HSE predicts that an N atom (bonded to 1 B at 1.49 Å and 2 Si at 1.77 Å; bonded to the added B; 5.2 Å into the amorphous Si3N4 from the interface) at a Si dangling bond (backed by three N) with B in place of the Si (charge -2; 6.6 Å into the amorphous Si3N4 from the interface) in a stack of SiO2 on the Si3N4 substrate (remark: one small model of the interface; its carriers may lie in a trap of the stack's own) has a ground-state IAO charge of N of -0.92 e.